Simulation summary

We ran r2SCAN ΔSCF on r2SCAN+rVV10 geometries on a surface N atom (bonded to 2 H and Si, and to Zr of the adsorbate; 0.2 Å above the adsorbate-free surface's top heavy atom) beside the adsorbed product of the step N-H* + Zr(NEtMe)4 → N-Zr(NEtMe)3* + HNEtMe on β-Si3N4(0001) (6.0 NH2/nm², 6.0 NH/nm²) (surface coverage 0.67 nm⁻²) (remark: its lab check passed, but had no case like this; the product may have lower forms) and found that its N 1s BE (vs. E_vac of the adsorbate-free surface, one-point calibration to experiment) is 402.50 eV, its nitrogen 1s core-electron binding energy shift (ΔCEBE) from the same level in the substrate is 2.08 eV, its ΔBE_initial(N 1s) vs. substrate peak is 1.39 eV and its N 1s core-level shift from the substrate line (final-state part only) is 0.69 eV.
We ran PBEsol ΔSCF on r2SCAN+rVV10 geometries on an N atom (bonded to 3 F, and to Hf of the surface) of intact adsorbed NF3 on clean monoclinic HfO2(-111) slab (surface coverage 0.76 nm⁻²) (remark: its lab check passed, but had no case like this; at best metastable, as a reacted form is lower; less sure, as electrons probably drifted into a level that the hole pulls down) and found that its N 1s BE (vs. E_vac of the adsorbate-free surface, one-point calibration to experiment) is 412.50 eV.